Computed values

hexagonal La2 Mo1 N4 Ti1 (P-6m2, hexagonal), neutral titanium-on-molybdenum antisite, 32-atom host supercell, chemical potentials taken from the elemental phases by SevenNet-0 (machine-learned potential) → ΔEf -2.18 eV
monoclinic Hg1 Mg1 S5 Zn3 (Cm, monoclinic), neutral vacant zinc site (site 2 of 3), 30-atom host supercell, chemical potentials taken from the elemental phases by SCAN (remark: doubtful: it includes the strain energy of another functional's geometry) → ΔEf 4.54 eV
cubic Ti (Fm-3m, cubic), neutral interstitial titanium, 36-atom host supercell, chemical potentials taken from the elemental phases by GFN1-xTB (tight binding) → ΔEf 4.98 eV
triclinic As7 Ga5 In2 (P1, triclinic), neutral indium-on-arsenic antisite (site 2 of 7), 28-atom host supercell, chemical potentials taken from the elemental phases by PBE (remark: doubtful) → ΔEf 2.08 eV
tetragonal Ag1 Br2 Cu1 (P-4m2, tetragonal), neutral vacant bromine site, 32-atom host supercell, chemical potentials taken from the elemental phases by PBEsol → ΔEf 2.00 eV
orthorhombic Ir1 Mo2 O8 Ru1 (Cmmm, orthorhombic), neutral vacant oxygen site (next to 1 Ir, 1 Mo and 1 Ru), 24-atom host supercell, chemical potentials taken from the elemental phases by PBE → ΔEf 3.27 eV
tetragonal ordered Zr0.75Ti0.25N (P4/mmm, tetragonal), neutral vacant zirconium site (site 2 of 2), (001) biaxial strain ε = +0.75%, 32-atom cell, relative to the pure elements by PBE → ΔEf 3.16 eV
trigonal Bi3 Se1 Te2 (P3m1, trigonal), neutral vacant bismuth site (site 2 of 6), 36-atom host supercell, chemical potentials taken from the elemental phases by PET-OMat-S+D3(BJ) (machine-learned potential) → ΔEf 1.41 eV